Computed values

formula, symmetry, case, method, result
Al2Ga3PdFe3Li, P4/nmm, "double counting: fixed, kelvin: 600", "PBEsol+DMFT at 600 K with a fixed double counting, paramagnetic", "paramagnet's gap by DMFT 0.0 eV; mass enhancement by DMFT 1.59; electronic heat capacity coefficient γ by DMFT, per formula unit 35.5 mJ/(mol K²); paramagnet's largest lasting local moment along one axis by DMFT 0.60 μB; largest instantaneous local moment along one axis by DMFT 1.74 μB"
Sn3Rh3Fe2Ti2Zr, P3m1, -, "r2SCAN+DMFT at 600 K with a fixed double counting, paramagnetic", paramagnet's gap by DMFT 0.0 eV; largest instantaneous local moment along one axis by DMFT 1.87 μB; paramagnet's largest lasting local moment along one axis by DMFT 0.98 μB